crystal	case	method	Hirshfeld charge of the hafnium atom in the product [e]	Hirshfeld (stockholder) charge on the silicon atom at the site of reaction in the product [e]
gas-phase reaction Hf(CH3O)(MeCp)2(CH3) + cyclo[CH2SiH2CH2SiH2] → Hf(CH2SiH2CH2SiH2(cyclo[CHCHCHCHC(CH3)]))(CH3O)(MeCp)(CH3)	second reactant: a molecular model of a carbosilane ring of two Si; surface modeled: a low-k organosilicate	ωB97X-D3(BJ)	0.65	0.33